NiAgIn2 in Imm2, #44 by r²SCAN -> bulk elastic modulus 81 GPa
YScAg6 in C2/m by r²SCAN -> bulk elastic modulus 91 GPa
MnRhGe in P-62m, #189 by r²SCAN -> bulk elastic modulus 160 GPa
B2 CsF by r²SCAN -> bulk elastic modulus 31 GPa [lab value: CsF (rock-salt, Fm-3m): bulk modulus 23.5 GPa]
Sc5RuIr4 in P4/mmm, #123 by r²SCAN -> bulk elastic modulus 176 GPa
Tl2Nb6VCl18 in R-3, #148 by r2SCAN+U -> bulk elastic modulus 32 GPa
MgAl(HPO4)(PO4)·2H2O in P2_1, #4 by r²SCAN -> bulk elastic modulus 44 GPa
V2P in P-62m, #189 by r²SCAN -> bulk elastic modulus 221 GPa
half-Heusler TiIrAs by r²SCAN -> bulk elastic modulus 185 GPa
Ca3Ni2O7 in Cmc2_1, #36 by r2SCAN+U -> bulk elastic modulus 127 GPa
SnGe7 in P-43m by r²SCAN -> bulk elastic modulus 65 GPa
LaNiRhSbAs in P4/nmm, #129 by r²SCAN -> bulk elastic modulus 118 GPa